Computed values

rev-vdW-DF2//r2SCAN+rVV10 predicts that the reaction [CH3O]* + Ru(tmm)(CO)3 → [CH3O]Ru(tmm)(CO)2* + CO (Ru(tmm)(CO)3 = tricarbonyl(trimethylenemethane)ruthenium) at a full inhibitor layer of trimethoxy(phenyl)silane (bound by SiPh(OMe)3 → SiC8H11O2* + CH3O*; 1.1 per nm²) on bare TiN(100) surface (1.78 nm² surface unit cell) (remark: not checked against measurements; from a constrained structure, not a true saddle) has a transition-state energy (relative to the separated reactants) of 1.30 eV and an activation barrier (from the adsorbed state) of 1.91 eV.
transition-state theory on optB88-vdW//r2SCAN+rVV10 gives the reaction Mo(NMe2)3* + H2 → MoH(NMe2)2* + HNMe2 on methylated amorphous SiO2 (a model of SiOCH), with 2.8 Si-CH3 and 1.4 OH per nm², carrying the product of O-H* + Mo(NMe2)4 → O-Mo(NMe2)3* + HNMe2 (1.45 nm² supercell, gas pressure 10 Pa) (remark: not checked against measurements; a bond of the adsorbed molecule is much longer than in the gas; one patch of a glass that a learned potential made; the reference surface isn't in its lowest form; the reference surface relaxed to a lower form; the slab may have a lower form) a Arrhenius activation energy of the reaction from the adsorbed state (250 °C) of 1.22 eV and a log10 of the rate constant of the reaction from the adsorbed state in s⁻¹ (250 °C) of 1.1.
transition-state theory on optB88-vdW//r2SCAN+rVV10 predicts that (2,4-dimethylpentadienyl)(ethylcyclopentadienyl)ruthenium adsorbed on monoclinic ZrO$_{2}$($\bar{1}$11), hydroxylated (4.5 bridging OH per nm²) (1.33 nm² supercell, gas pressure 10 Pa) (remark: not checked against measurements) has a log10 of the equilibrium fractional coverage by the intact molecule, ignoring reactions (250 °C) of -4.3.
optB88-vdW//r2SCAN+rVV10 gives the reaction Ru(PhEt)(Et-chd) → Ru(Et-chd)* + PhEt* (Ru(PhEt)(Et-chd) = (1-ethyl-1,4-cyclohexadiene)(ethylbenzene)ruthenium) at a full inhibitor layer of 3-hexyne (bound by hexyne → C6H9* + ½ H2; 2.7 per nm²), less one molecule per cell, on clean (111) surface of copper (1.48 nm² surface unit cell) (remark: not checked against measurements; the inhibitors move aside, over an unknown barrier) a reaction energy (from the separated reactants to the adsorbed products) of -0.50 eV.
HSE06-D3(BJ)//r2SCAN+rVV10 predicts that the reaction MoO2Cl2 → MoO2Cl* + Cl* at a full inhibitor layer of acetylacetone (enol) (bound by Hacac + OH* → C5H7O2* + H2O; 2.8 per nm²) on wurtzite CoO(0001) with 5.7 bridging OH per nm² (a model of cobalt's native oxide) (1.40 nm² cell) (remark: not checked against measurements) has a reaction energy (from the separated reactants to the adsorbed products) of -2.44 eV.
transition-state theory on rev-vdW-DF2//r2SCAN+rVV10 predicts that H2 adsorbed on amorphous WO3 with 4.1 OH per nm² (a model of tungsten's native oxide), carrying the product of O-H* + MoO2Br2 → O-MoO2Br* + HBr (1.46 nm² cell, gas at 10 Pa) (remark: not checked against measurements; one patch of a glass that a learned potential made) has a log10 of the equilibrium fractional coverage by the intact molecule, ignoring reactions (250 °C) of -7.2.
r2SCAN+rVV10 gives (cyclopentadienyl)tris(dimethylamido)zirconium adsorbed on a full inhibitor layer of aniline (bound by aniline + OH* → C6H6N* + H2O; 4.2 per nm²) on amorphous HfO$_{2}$ surface bearing 6.7 OH groups per nm² (1.19 nm² surface unit cell) (remark: one patch of a glass that a learned potential made) a shortest distance from the molecule's C to an inhibitor's H of 2.62 Å, a height of the precursor's Zr above the undisturbed layer's top heavy atom of 1.9 Å and a net Bader charge of the adsorbed molecule of 0.01 e.
optB88-vdW//r2SCAN+rVV10 predicts that the reaction Ru(EtCp)2 → Ru(EtCp)* + EtCp* (Ru(EtCp)2 = bis(ethylcyclopentadienyl)ruthenium) on H/Co(0001) (θ = 1 ML, fcc hollows) (0.84 nm² surface unit cell) (remark: r2SCAN+rVV10 missed its lab check on barriers; a higher saddle may lie on the way; an unconfirmed saddle) has a transition-state energy (relative to the separated reactants) of 0.99 eV.
rev-vdW-DF2//r2SCAN+rVV10 gives the reaction MoCl5 → MoCl4* + Cl* on hydroxyl-covered hexagonal La$_{2}$O$_{3}$(0001) (OH coverage 10.0 nm⁻²) (1.20 nm² surface unit cell) (remark: r2SCAN+rVV10 missed its lab check on barriers; a higher saddle may lie on the way; a lower path may exist; includes a rearrangement of the surface; other bonds change too; the slab has a lower form; the surface has many forms, and lower ones may exist) an activation barrier (from the adsorbed state) of 0.34 eV.
transition-state theory on ωB97M-V//r2SCAN+rVV10 gives the reaction N-H* + HfCl4 → N-HfCl3* + HCl at a full inhibitor layer of (3-aminopropyl)triethoxysilane (bound by APTES → SiC9H22NO3* + H*; 1.7 per nm²) on amorphous Si3N4 with 4.3 NH2 and 4.3 NH per nm² (1.16 nm² cell, gas at 10 Pa) (remark: not checked against measurements; its edge-sharing tetrahedra may be unusually reactive; one patch of a glass that a learned potential made; the reference layer relaxed to a lower form; the slab has a lower form; with estimated vibrations) a Arrhenius activation energy of the reaction from the adsorbed state (250 °C) of 1.42 eV, a log10 of the rate constant of the reaction from the adsorbed state in s⁻¹ (250 °C) of -0.5 and a log10 of the reaction probability per collision (250 °C) of -0.2.
transition-state theory on optB88-vdW//r2SCAN+rVV10 gives the reaction Ru(tmm)(CO)3 → Ru(tmm)(CO)2* + CO* (Ru(tmm)(CO)3 = tricarbonyl(trimethylenemethane)ruthenium) at a full inhibitor layer of phenylphosphonic acid (bound by PhPO3H2 → PC6H6O3* + ½ H2; 1.9 per nm²), less one molecule per cell, on bare Ru(0001) (1.57 nm² cell, gas at 10 Pa) (remark: not checked against measurements; from a constrained structure, not a true saddle; no saddle was found; the product can fall back, so it assumes a further step that takes 1 s; with estimated vibrations) a log10 of the net rate per site in s⁻¹, ignoring competing reactions (150 °C) of 0.8, a log10 of the net rate per site in s⁻¹, ignoring competing reactions (250 °C) of 0.7 and a log10 of the net rate per site in s⁻¹, ignoring competing reactions (350 °C) of 0.6.
transition-state theory on rev-vdW-DF2//r2SCAN+rVV10 (no better than guessing on published processes) gives the initial uptake of tricarbonyl(trimethylenemethane)ruthenium with no inhibitor on uncovered Ru(0001) versus uncovered amorphous HfO$_{2}$ (precursor pressure at the surface 10 Pa) (remark: this method missed its lab check on sticking probabilities; first steps on ideal surfaces, not a film's selectivity; one patch of a glass that a learned potential made; the limits are for a further step that takes 1 s or no time; this approach missed its lab check on selectivity; uptake on Ru(0001) may be too high) a lower limit of log10 of the uptake rate on Ru(0001) over that on bare HfO2 (150 °C) of 0.2, a lower limit of log10 of the uptake rate on Ru(0001) over that on bare HfO2 (250 °C) of 0.9, a lower limit of log10 of the uptake rate on Ru(0001) over that on bare HfO2 (350 °C) of 1.7, a upper limit of log10 of the uptake rate on Ru(0001) over that on bare HfO2 (150 °C) of 7.5, a upper limit of log10 of the uptake rate on Ru(0001) over that on bare HfO2 (250 °C) of 9.8 and a upper limit of log10 of the uptake rate on Ru(0001) over that on bare HfO2 (350 °C) of 9.0.
r2SCAN+rVV10 predicts that the reaction O-H* + InMe3 → O-InMe2* + CH4 (InMe3 = trimethylindium) at a full inhibitor layer of aniline (bound by aniline + OH* → C6H6N* + H2O; 4.5 per nm²), less one molecule per cell, on amorphous Al$_{2}$O$_{3}$ surface bearing 7.2 OH groups per nm² (1.11 nm² surface unit cell) (remark: one patch of a glass that a learned potential made; the slab has a lower form) has a reacting H-C distance at the transition state of 1.48 Å, a reacting In-O distance at the transition state of 2.33 Å, a reacting O-H distance at the transition state of 1.18 Å and a reacting In-C distance at the transition state of 3.36 Å.
transition-state theory on ωB97M-V//r2SCAN+rVV10 gives (cyclopentadienyl)tris(dimethylamido)hafnium adsorbed on Si0.5Ge0.5(100)-(2×1), with one H on each dimer atom (1.22 nm² cell) (remark: not checked against measurements; one random arrangement of the alloy) a log10 of the rate constant of molecular desorption in s⁻¹ (150 °C) of 10.5 and a log10 of the rate constant of molecular desorption in s⁻¹ (250 °C) of 12.1.
r2SCAN+rVV10 predicts that H2 adsorbed on amorphous TiO2 with 4.1 OH per nm², carrying the product of O-H* + Mo(MeCp)(CO)2(NO) → O-Mo(CO)2(NO)* + MeCpH (1.46 nm² cell) (remark: not checked against measurements; one patch of a glass that a learned potential made) has a molecular adsorption energy (negative if bound) of -0.35 eV.
r2SCAN+rVV10 predicts that tris(acetylacetonato)ruthenium adsorbed on clean (110) surface of tungsten (1.48 nm² surface unit cell) (remark: crowded by its periodic images; the adsorbed molecule has a nearly broken bond) has a change in the cell's dipole moment on adsorption (positive if its positive end points outward) of 1.52 e Å, a change in work function on adsorption of -1.84 eV, a zero-point correction to the adsorption energy of -0.20 eV and a harmonic entropy of adsorption (250 °C, 1 bar) of -329 J/(mol K).
rev-vdW-DF2//r2SCAN+rVV10 gives the reaction N-H* + Ru(dmbd)(CO)3 → N-Ru(CO)3(dmbd·H)* (Ru(dmbd)(CO)3 = tricarbonyl(2,3-dimethylbutadiene)ruthenium) on silicon (100)-(2×1) surface in which every dimer carries one NH$_{2}$ group and one hydrogen atom (NH$_{2}$ always on the same side of the row) (1.18 nm² surface unit cell) (remark: not checked against measurements) a reaction energy (from the separated reactants to the adsorbed products) of 0.63 eV.
r2SCAN+rVV10 gives the reaction [C4H9S]* + AlCl3 → Cl* + [C4H9S]AlCl2* at a full inhibitor layer of butanethiol (bound by BuSH → C4H9S* + ½ H2; 5.9 per nm²), less one molecule per cell, on clean (110) surface of molybdenum (1.54 nm² surface unit cell) a reacting Al-S distance at the transition state of 3.46 Å, a reacting Al-Cl distance at the transition state of 2.30 Å, a reacting Cl-Mo distance at the transition state of 2.99 Å and a reacting S-Mo distance at the transition state of 2.47 Å.
transition-state theory on optB88-vdW//r2SCAN+rVV10 predicts that the reaction C4H7O* + H2O → butanal + OH* at a full inhibitor layer of butanal (bound by butanal → C4H7O* + H*; 3.8 per nm²) on bare C54-TiSi2(001) (1.57 nm² cell, gas at 10 Pa) (remark: r2SCAN+rVV10 missed its lab check on layers' densities and losses; the saddle covers only part of the step; the slab has a lower form) has a Arrhenius activation energy of the reaction from the adsorbed state (250 °C) of 0.03 eV, a log10 of the rate constant of the reaction from the adsorbed state in s⁻¹ (250 °C) of 10.7, a log10 of the reverse rate constant in s⁻¹ (250 °C) of 5.2 and a log10 of the reaction probability per collision (250 °C) of -0.5.